Calculated properties

Hg3Mg3S4Se2 (space group P3m1, no. 156) was studied in HSE06, where its volume equals 25.5 Å³ per atom.
CdLi2GeS4 (space group I-42m, no. 121) was studied in HSE06, where its formation energy equals -0.95 eV per atom.
Within r2SCAN, Ba3Mn2FeO9 (space group P3m1) (+0.75% biaxial strain in the (0001) plane) is found to have a lattice constant a of 5.605 Å, a lattice constant c of 6.822 Å, a density of 6.456 g/cm³, a mean distance to the nearest neighbour of 2.053 Å, a shortest distance from Fe to its first shell of neighbours of 1.901 Å and a longest distance from Fe to its first shell of neighbours of 2.145 Å.
Within rigid-ion Morse (force field), CaBa4O5 (space group I4/m, no. 87) is found to have a lowest optical phonon at the zone centre (negative if imaginary) of -83.32 cm⁻¹.